Calculated properties

an extra B atom in amorphous Ta36Si14N50, in one cell, at the most stable site, with nearby atoms N 1.44, N 1.52, N 1.53, Si 2.19, Ta 2.58, Ta 2.71, Ta 2.95 Å away; DFT (r2SCAN) (remark: a learned potential made the glass); ν_min of the three B modes (host fixed) 437 1/cm; vibrational wavenumber of B in the frozen host (intermediate of three modes) 852 1/cm; highest of the three B vibrational frequencies with host atoms fixed 999 1/cm